crystal  space group  system  method  remark  ¹⁷O A-tensor eigenvalue of smallest magnitude [MHz]  oxygen-17 hyperfine interaction tensor eigenvalue with the middle absolute value [MHz]  largest-magnitude principal value of the ¹⁷O hyperfine tensor [MHz]  core spin-polarisation contribution to A_iso(¹⁷O) [MHz]
α-Al2O3  R-3c  H_i-N_O pair, charge -1, spin 1/2, about C1 symmetry, nucleus: O with 4 Al at 1.87 to 1.98 Å and 1 H at 2.04 Å, 2.04 Å from the atom with the most spin, mean of 2 alike  HSE  this charge is never the stable one  -29.9  -30.0  -57.4  6.70